Calculated properties

gaseous V(SiMe3)Cl3⁺ (rearranged, cation of: trichloro(trimethylsilyl)vanadium) was studied in ωB97M-V//ωB97X-D3(BJ), where its ground-state spin multiplicity equals 3.
P_{Si}-Be_{Si} in 4H-silicon carbide (4H polytype, charge 0, spin 1/2, on the hexagonal site of Si and the quasi-cubic site of Si, about C1 symmetry, nucleus: C with 1 Be at 1.81 Å and 3 Si at 1.84 to 1.86 Å, 3.2 Å from the atom with the most spin) was studied in PBEsol on HSE06 geometries, where its isotropic ¹³C hyperfine coupling a equals 7.59 MHz, its axial ¹³C hyperfine coupling b (A∥ = a + 2b) equals 6.82 MHz and its net spin on the atom (in its Voronoi cell) equals 0.063 electrons.
Within r2SCAN meta-GGA, defect complex of an oxygen vacancy and an added hydrogen atom near the a-Al2O3/a-InGaZn4O7 heterointerface (0.4 Å into the amorphous Al2O3 from interface 2) (remark: one site in one model; the defect moves or rebonds away from this site; a lower state of another sort isn't counted; an unsure charge correction; a lower structure may be missing; the passivant doesn't stay bonded at the defect; includes a wider rearrangement of the stack; not checked against measurements) is found to have a passivation reaction energy (negative if exothermic) exchanging atoms with H2 molecules (Fermi level at mid-gap of amorphous InGaZn4O7) of -0.90 eV.
Within r2SCAN with semicore states, an O atom (bonded to 3 In and 1 Zn at 1.99 to 2.23 Å) in a-In-Zn-O (cation ratio In:Zn = 5:1) (defect-free, quenched sample 3) (remark: such values missed their lab check; a learned potential made the glass) is found to have a quadrupole coupling C_Q of ¹⁷O of 1.85 MHz.